Within DFT (r2SCAN), Zr4CoPdP2 (Pm) is found to have a V/N of 17.5 Å3/atom. BaVO(H2PO4)(PO4)·H2O (P2_1/c) was studied in r²SCAN+U, where its V/N equals 10.8 Å3/atom. Within DFT (r2SCAN), SrSF (C2/m) is found to have a V/N of 19.6 Å3/atom. Ba2Pt4GaSb3 (P-4m2) was studied in DFT (r2SCAN), where its V/N equals 23.5 Å3/atom.